Calculated properties

Q: What does r2SCAN give for Pd3RhSi2 in Pmc21, #26?
A: The G-modulus is 56.1 GPa, the Young modulus is 153 GPa, the ν is 0.37, the density is 9.54 g/cm^3, the bulk modulus is 193 GPa and the elastic anisotropy (universal index) is 1.3.

Q: What does r2SCAN give for As2FeLaNi in I-4m2, #119?
A: The minimum Fe–As interatomic distance is 2.37 angstrom, the minimum Ni–As interatomic distance is 2.37 angstrom and the minimum La–As interatomic distance is 3.24 angstrom.

Q: What does r2SCAN give for GdScSi in I4/mmm?
A: The perceptual lightness L* is 75, the CIELAB a* is 0.00, the b* is 5 and the C* (CIELAB color) is 5.

Q: What does r2SCAN give for Al6RhRu5 in Cmmm, #65?
A: The ε″ (interband, 3 eV) is 11 and the ε″ (interband, 5 eV) is 5.6.